DFT results

reactant complex of the gas-phase ligand exchange AlH(CH3)2 + Si(CH3)3(N(CH3)2) → Al(N(CH3)2)(CH3)2 + SiH(CH3)3, multiplicity: singlet
functional: ωB97X-D3(BJ)
Al-H bond length (bond that breaks during the reaction): 1.61 Å
Mayer bond order (MBO) of the Al–H bond cleaved during the reaction: 0.92
Si-N bond length (bond that breaks during the reaction): 1.82 Å
Mayer bond order (MBO) of the Si–N bond cleaved during the reaction: 0.84
Al–N distance (bond formed in the reaction): 2.07 Å
Al-N MBO (bond formed on reaction): 0.45